Computed values

According to DFT-PBEsol, ordered Ge0.5Si0.5O2 [P2, no. 3] has a mean distance from the Ge site to its 4 nearest neighbours of 1.760 Å. According to DFT-PBEsol, ordered Ge0.25Si0.75C [Cm, no. 8] has a mean distance from the Ge site to its 4 nearest neighbours of 1.952 Å. According to DFT-PBEsol, C3 Ge1 O8 [C2, no. 5] has a mean distance from the Ge site to its 4 nearest neighbours of 1.773 Å. At the DFT-PBEsol level, ordered Si0.75Ge0.25O2 [C2, no. 5] (in the SnSi3O8 lattice) (remark: doubtful) shows a mean distance from the Ge site to its 4 nearest neighbours of 1.742 Å.